monoclinic TaPtSe2Te2 (space group P2/m, no. 10); PBE+D3(BJ); volume: 23.6 Å3/atom
Bi2RuFeO6 (space group R3), +2% biaxial strain in the (0001) plane; PET-OMat-S (machine-learned potential); elastic strain energy: 6.844 meV per atom; average of the two in-plane principal stresses (tension taken as positive): 4.129 GPa
AlBN2 (space group P-4m2), +1% biaxial strain in the (110) plane; DFT (PBE); volume: 8.3 Å3/atom
monoclinic Ta2Nb4C3 (space group C2/m, no. 12), C2/m-type order, 39% pairs of dissimilar atoms; r2SCAN meta-GGA; electronic density of states near the Fermi level (within about 0.2 eV): 0.274 states/eV per atom